{"formula": "Sc₂NS", "sg": "No. 166", "xc": "r2SCAN", "N(E) within ~0.4 eV of EF [states/eV per atom]": 0.323, "ω_max(Γ) of the simulation cell [cm⁻¹]": 449.4}
{"formula": "ThCr2Si2-type BaRh2As2", "sg": "I4/mmm", "xc": "PBEsol", "phonon-limited basal-plane resistivity at 300 K [μΩ cm]": 35.21, "phonon contribution to the c-axis resistivity at 300 K [μΩ cm]": 34.77, "dimensionless electron–phonon coupling λel-ph": 0.474, "average distance an electron travels between collisions at 300 K [nm]": 4.470}
{"formula": "CsBaBr₃", "sg": "No. 167", "case": "with the lattice vectors of CsPbBr₃", "xc": "HSE06", "ω_max(Γ) of the simulation cell [cm⁻¹]": 168.9}
{"formula": "BaCuAs₂", "sg": "No. 63", "case": "(001) in-plane biaxial strain of -1.5%", "xc": "HSE12", "calculated energy gap [eV]": 0.00}
{"formula": "ordered Cd₀.₂₅Zn₀.₇₅S", "sg": "No. 38", "xc": "r2SCAN", "frequency of the lowest Γ-point optical mode (negative values denote imaginary frequencies) [cm⁻¹]": 51.02, "relative permittivity εr (electronic contribution, averaged over directions)": 5.473, "direction-averaged n(0)": 2.339}
{"formula": "ordered Hf₀.₅Ti₀.₅S₂", "sg": "No. 74", "xc": "HSE06", "calculated energy gap [eV]": 0.63}
{"formula": "GaBP2", "sg": "P3m1", "case": "-3% biaxial strain in the (0001) plane", "xc": "HSE12s", "calculated energy gap [eV]": 0.48}
{"formula": "Cs3SbTe3", "sg": "R3m", "xc": "MACE-MPA-0 (machine-learned potential)", "Hill-averaged shear modulus GH [GPa]": 2.51, "Young's modulus (Voigt–Reuss–Hill average) [GPa]": 6.45, "elastic modulus C11 [GPa]": 5.79, "elastic modulus C12 [GPa]": 1.96, "elastic modulus C13 [GPa]": 4.66, "elastic modulus C33 [GPa]": 21.21}